Simulation summary

Calculations on NaFe4Sb12 (Im-3) with r²SCAN yield a G of 51 GPa and an elastic modulus of 123 GPa.
Calculations on kyawthuite (BiSbO4) (C2/c) with DD-r2SCANH with spin-orbit coupling yield a DD-r2SCANH minimum direct gap minus fundamental gap of 0.21 eV.
Calculations on chalcopyrite ZnGeP$_{2}$ (I$\bar{4}$2d, #122) with r²SCAN yield a computed bandgap energy of 1.43 eV. In the lab, ZnGeP2 (I-42d) shows a band gap of 2.2 eV (chalcopyrite, 298 K).
With r2SCAN's bands fitted to HSE06's (with spin-orbit coupling), we obtain for Cu$_{2}$CdSiSe$_{2}$S$_{2}$ (C2, #5) an E$_{g}$ of the adopted band structure in HSE06 with spin-orbit interaction of 1.86 eV.
With a fit to the RPA's screening (on r2SCAN's bands), we obtain for Tm$_{2}$Te$_{4}$O$_{11}$ (C2/c, #15) a reciprocal screening length of 1.38 Å⁻¹.
Calculations on AlTi3N2 (P63/mmc) (spin-orbit: if heavy) with phonons alone in r2SCAN, at 300 K yield a phonon-limited electrical resistivity at 300 K of 64.86 uOhm cm and an electronic mean free path ℓ at T = 300 K from r²SCAN, with any spin–orbit coupling correction included of 3.6 nm.
Calculations on a (100)-oriented Y$_{5}$BeS$_{4}$ surface (I4/m, #87) with r²SCAN yield a surface energy σ of 1.01 J m⁻².
Calculations on RhSbS (P2$_{1}$3, #198) with HSE06+D3 yield a heat of formation of -0.87 eV/atom.
Calculations on a (11$\bar{2}$)-oriented Ca$_{5}$P$_{8}$ surface (C2/m, #12) with r²SCAN yield a surface energy σ of 0.81 J m⁻².
With anisotropic Eliashberg theory in r2SCAN, we obtain for SrCoGa$_{4}$ (Pmma, #51) an anisotropic Eliashberg T$_{c}$ (r2SCAN, with any spin-orbit correction) of 0.6 K.
Calculations on Ru$_{3}$PdGa$_{4}$ (Pmmm, #47) with r2SCAN+rVV10 yield a G of 102 GPa and an elastic modulus of 264 GPa.
With Boltzmann equation in r2SCAN+rVV10, we obtain for CuSe3Br (Pmna) a ratio of coherence conductivity κ$_{c}$ to total lattice thermal conductivity κ$_{L}$ at 300 K (BTE with the r2SCAN functional) of 13.28 %, a ratio of largest to smallest principal lattice thermal conductivity at 300 K from the phonon Boltzmann equation at the r²SCAN level of 2.16, a lattice thermal conductivity along the least conductive direction at 300 K (BTE, r2SCAN) of 0.64 W/(m·K), a r2SCAN BTE mode-averaged phonon linewidth normalized by frequency at 300 K of 3.84 % and a lattice thermal conductivity (κ$_{xx}$ + κ$_{yy}$ + κ$_{zz}$)/3 at 300 K (r2SCAN, BTE) of 1.04 W/(m·K).
With r²SCAN, we obtain for SrGeTeO$_{6}$ (P312, #149) a net magnetic moment μ of 0.00 μ_B/atom.
Calculations on SrGa$_{4}$O$_{7}$ (C2/c, #15) with r²SCAN yield a lattice contribution to the thermal conductivity at 300 K, maximized over direction (Boltzmann equation, r2SCAN functional) of 6.42 W/(m·K).
With AMSET without the carriers' screening of phonons (r2SCAN's bands fitted to HSE06's, with spin-orbit coupling), we obtain for wurtz-stannite Ag$_{2}$CdSnS$_{4}$ an electron mobility at 600 K (AMSET) of 99 cm²/(V s), an AMSET-calculated power factor (PF) at 600 K, maximised over electron concentration of 4.1 μW/(cm K²), a Seebeck coefficient calculated with AMSET at 600 K and an electron concentration of 10¹⁹ cm⁻³ of -181 uV/K, a peak n-type ZT at 600 K with an assumed lattice thermal conductivity of 0.21, an electron mobility μ$_{e}$ at 600 K along the second-highest-mobility axis (AMSET) of 98 cm²/(V s) and an inverse electron lifetime due to polar phonons in the impurity-free crystal at 600 K of 83.4 per ps.
With r²SCAN, we obtain for HfNi$_{4}$As$_{2}$ (P4$_{2}$/mnm, #136) a mass per unit volume of 10.26 g/cm³, a formation energy ΔE$_{cp}$ relative to the most competing phases of 12 meV per atom, a crystal binding energy relative to isolated atoms of 4.89 eV/atom and a DOS(E$_{F}$) of 0.84 per eV per atom.